formula; symmetry; case; method; remark; result
MgO; -; pair made of a Ga dopant on a Mg site and a F dopant on an O site, defect charge +1, spin state S = 1/2, local symmetry close to C_4v; HSE06 hybrid DFT; this charge is never the stable one; "sum of F atomic spin populations 0.09 electrons; sum of Ga atomic spin populations 0.41 electrons; sum of Mg atomic spin populations 0.08 electrons; sum of O atomic spin populations 0.41 electrons"
alpha-quartz GeO2; P3_121, No. 152; pair made of an Y dopant on a Ge site and a F dopant on an O site, -1 charge state, S = 1/2, symmetry close to C1; DD-PBE0 on HSE06 geometries; this charge is never the stable one; "sum of F atomic spin populations 0.13 electrons; sum of Ge atomic spin populations 0.50 electrons; sum of O atomic spin populations 0.33 electrons; sum of Y atomic spin populations 0.04 electrons"
Si; -; pair made of a F interstitial defect and a substitutional S impurity, q = 0, S = 1/2, approximate Cs symmetry; HSE06 hybrid DFT; "probably depends on the cell's size; sensitive to the k-mesh"; "sum of F atomic spin populations 0.02 electrons; sum of S atomic spin populations 0.03 electrons; sum of Si atomic spin populations 0.95 electrons"
ordered Hf0.5Zr0.5O2; Pc, No. 7; pair made of an Y dopant on a Hf site and a F dopant on an O site, polar orthorhombic polymorph, (001) planes occupied alternately by hafnium and zirconium, net charge +1, electron spin 1/2, at the oxygen position averaging 2.11 Å from 2 Hf and 1 Zr, symmetry close to C1; PBEsol on HSE06 geometries; a lower, rearranged state exists; "sum of F atomic spin populations 0.00 electrons; sum of Hf atomic spin populations -0.01 electrons; sum of O atomic spin populations 1.03 electrons; sum of Y atomic spin populations 0.00 electrons; sum of Zr atomic spin populations -0.02 electrons"
bixbyite Y2O3; -; pair made of an O vacancy and a F dopant on an O site, 0 charge state, S = 1/2, symmetry close to C1; HSE06 hybrid DFT; -; "sum of F atomic spin populations 0.05 electrons; sum of O atomic spin populations 0.31 electrons; sum of Y atomic spin populations 0.65 electrons"
GaN; -; pair made of a F dopant on a N site and a F dopant on a N site, +1 charge state, S = 1/2, symmetry close to C1; DD-PBE0 on HSE06 geometries; this charge is never the stable one; "sum of F atomic spin populations 0.03 electrons; sum of Ga atomic spin populations 0.62 electrons; sum of N atomic spin populations 0.35 electrons"
beta-Ga2O3; -; pair made of a Ti dopant on a Ga site and a F dopant on an O site, +1 charge state, total spin 1/2, 3-coordinate O site (average O–Ga distance 1.91 Å) and 6-coordinate Ga site (average Ga–O distance 2.00 Å), approximate point group C1; HSE06 hybrid DFT; -; "sum of F atomic spin populations 0.02 electrons; sum of Ga atomic spin populations 0.02 electrons; sum of O atomic spin populations 0.06 electrons; sum of Ti atomic spin populations 0.91 electrons"
monoclinic ZrO2; -; pair made of a Nb dopant on a Zr site and a F dopant on an O site, defect charge +1, S = 1/2, O position (3 × Zr, d_avg = 2.09 Å), ~C1 point symmetry; HSE06 hybrid DFT; -; "sum of F atomic spin populations 0.03 electrons; sum of Nb atomic spin populations 0.79 electrons; sum of O atomic spin populations 0.15 electrons; sum of Zr atomic spin populations 0.03 electrons"
monoclinic HfO2; -; pair made of an In dopant on a Hf site and a F dopant on an O site, defect charge -1, S = 1/2, O position (3 × Hf, d_avg = 2.08 Å), ~C1 point symmetry; r²SCAN on HSE06 geometries; this charge is never the stable one; "sum of F atomic spin populations 0.05 electrons; sum of Hf atomic spin populations 0.18 electrons; sum of In atomic spin populations 0.38 electrons; sum of O atomic spin populations 0.39 electrons"
bixbyite In2O3; Ia-3; Mg on In's site next to interstitial F, charge -1, spin 1/2, on the In site with 6 O at a mean 2.18 Å, about C1 symmetry; DD-PBE0 on HSE06 geometries; a lower, rearranged state exists; "sum of F atomic spin populations 0.05 electrons; sum of In atomic spin populations -0.01 electrons; sum of Mg atomic spin populations 0.00 electrons; sum of O atomic spin populations 0.97 electrons"